Simulation summary

When N_i× in Ba6RhPd2Au in R3, no. 146 (calculated in a cell of 30 atoms) is calculated with r2SCAN+SOC, the DOS within ~0.4 eV of E_F is 0.554 states/eV per atom. When a neutral Ti vacancy (site 3 of 3) in Ti5Ga2N3 in R-3m (40-atom cell) is calculated with GGA-PBEsol, the DOS within ~0.4 eV of E_F is 0.420 states/eV per atom. When Cd_In (site 2 of 4) in HgIn4P4S in R3m, no. 160 (1 out of 16) is calculated with r²SCAN, the ΔE_sub is 1.2 eV. When v_Rh× (4-fold site) in Ba2Rh3IrSn4 in P-4m2, no. 115 (calculated in a cell of 30 atoms) is calculated with rev-vdW-DF2, the DOS within ~0.4 eV of E_F is 0.644 states/eV per atom. We ran PBEsol+SOC on TaMnPt2(100) in I4/mmm, no. 139 (3.9 Å thin film) (remark: doubtful) and found that its DOS within ~0.2 eV of E_F is 0.983 states/eV per atom. We ran GGA-PBEsol on a neutral Al vacancy (site 1 of 2) in Ba2Al3 in P-1 (30-atom cell, Ba-rich) and found that its formation energy E_f is 0.5 eV. We ran GGA-PBEsol on TaCu2Co3Al3 in Amm2, no. 38 and found that its DOS within ~0.4 eV of E_F is 0.647 states/eV per atom. When Ta_Y in Y2RuNi in P4/mmm, no. 123 (1 out of 16) is calculated with HSE, the ΔE_sub is 0.5 eV. We ran GGA-PBEsol on LiLaAg2P2(10-10) in P-3m1, no. 164 (14.8 Å thin film) and found that its workfunction is 4.5 eV. When Ag_W in WP2 in C2/m, no. 12 (16.7% Ag doping) is calculated with r²SCAN, the DOS within ~0.4 eV of E_F is 0.331 states/eV per atom. We ran LDA+SOC on Fe2CoGe in F-43m, no. 216 and found that its DOS within ~0.4 eV of E_F is 0.830 states/eV per atom, its maximum local spin moment is 2.568 Bohr magnetons and its largest orbital moment magnitude on any atom is 0.058 Bohr magnetons. We ran r²SCAN on Al substituting for In (site 1 of 3) in In3NAsSb in Imm2 (1 in 15) and found that its lattice parameter a is 4.161 Å, its cell parameter along the b axis is 4.132 Å, its c is 17.36 Å, its average distance from the impurity site to the 2 nearest atoms is 1.949 Å and its ΔV_atom/V_atom is -1.790 %.